We ran r2SCAN meta-GGA on monoclinic Ba2Zn(PO4)2 (C2/m) and found that its enthalpy of formation is -2.8 eV atom⁻¹.

We ran r²SCAN+U on trigonal Rb3ZnNi2F9 (P-3m1) and found that its enthalpy of formation is -2.7 eV atom⁻¹.

When tetragonal Sc5RuRh4 (P4/mmm) is calculated with r2SCAN meta-GGA, the enthalpy of formation is -1.0 eV atom⁻¹.

We ran r²SCAN+rVV10 on Cs4KAt5 (I4/mmm) and found that its enthalpy of formation is -1.5 eV atom⁻¹.

When Sr2Pt4Al3Si (P-4m2) is calculated with r2SCAN meta-GGA, the enthalpy of formation is -1.0 eV atom⁻¹.

When monoclinic Sr5RhAu2 (C2/c) is calculated with r2SCAN meta-GGA, the enthalpy of formation is -0.5 eV atom⁻¹.

When monoclinic AuSc4TeSe2 (P2/m) is calculated with r2SCAN meta-GGA, the enthalpy of formation is -1.4 eV atom⁻¹.

When orthorhombic Ni2Te3O7(SeO3) (Pnma) is calculated with r²SCAN+U, the enthalpy of formation is -1.2 eV atom⁻¹.